Simulation summary

At the r2SCAN+rVV10 level, Tl2S3 [R-3m] shows a modulus of rigidity of 17 GPa and a Young modulus of 45 GPa.

At the r2SCAN+rVV10 level, CuMo3Te4 [P-1] shows a modulus of rigidity of 27 GPa and a Young modulus of 72 GPa.

According to r²SCAN, Ti7Nb2N9 [R-3m] has a modulus of rigidity of 200 GPa and a Young modulus of 493 GPa.

According to r²SCAN, Ba2LaAc2AsS4 [I4/mmm] has a modulus of rigidity of 34 GPa and a Young modulus of 86 GPa.

According to r²SCAN, Na2Mg5B4N8 [C222] has a modulus of rigidity of 19 GPa and a Young modulus of 51 GPa.

At the r²SCAN level, KIr6GeAs3 [P-6m2] shows a modulus of rigidity of 60.2 GPa and a Young modulus of 165 GPa.

At the r²SCAN level, Ca3P2 [R-3c] shows a modulus of rigidity of 21 GPa and a Young modulus of 54 GPa.

At the r2SCAN+rVV10 level, Li2MgGeSe4 [P21] shows a modulus of rigidity of 14 GPa and a Young modulus of 38 GPa.

According to r2SCAN+U, Cu3Al4O8 [P21/c] has a modulus of rigidity of 81 GPa and a Young modulus of 210 GPa.

At the r²SCAN level, SrScGe [I4/mmm] shows a modulus of rigidity of 38 GPa and a Young modulus of 89 GPa.

At the PBEsol level, NaLa2Lu3 [P-3m1] shows a modulus of rigidity of 16 GPa and a Young modulus of 41 GPa.

According to r2SCAN+U, NiFeTi2O6 [P-1] has a modulus of rigidity of 68 GPa and a Young modulus of 183 GPa.

At the r²SCAN level, Tb2OSeF2 [P63/m] shows a modulus of rigidity of 55 GPa and a Young modulus of 140 GPa.

In experiments on La2CuO4 (Cmce), the shear modulus is 62.92 GPa (ceramic, corrected to zero porosity) and the Young's modulus is 161.1 GPa (ceramic, corrected to zero porosity). According to r2SCAN+U+rVV10, T′-La2CuO4 [I4/mmm] has a modulus of rigidity of 68 GPa and a Young modulus of 175 GPa.

According to r²SCAN, Mg3Ti2O7 [P-1] has a modulus of rigidity of 59 GPa and a Young modulus of 148 GPa.

According to r²SCAN, Mn15Co21Zn2 [P-1] has a modulus of rigidity of 99 GPa and a Young modulus of 245 GPa.

According to r2SCAN+rVV10, Be4TeSe3 [Pmn21] has a modulus of rigidity of 52 GPa and a Young modulus of 127 GPa.

According to r²SCAN, Mo8RuZn [C2/m] has a modulus of rigidity of 101 GPa and a Young modulus of 267 GPa.

At the r²SCAN level, CrZrNb10Te16 [Pm] shows a modulus of rigidity of 33 GPa and a Young modulus of 83 GPa.

At the r²SCAN level, Na11Zr24N36 [Pmmm] shows a modulus of rigidity of 118 GPa and a Young modulus of 290 GPa.

According to r²SCAN, Mg5Co2Ti7N14 [C2/m] has a modulus of rigidity of 151 GPa and a Young modulus of 368 GPa.

According to r²SCAN, HfNi5Pt5ZnAl8 [I-4] has a modulus of rigidity of 43 GPa and a Young modulus of 119 GPa.

According to r2SCAN+rVV10, Au3TaSe4 [P-43m] has a modulus of rigidity of 16 GPa and a Young modulus of 42 GPa.

At the r²SCAN level, YPd5Al2 [I4/mmm] shows a modulus of rigidity of 64 GPa and a Young modulus of 167 GPa.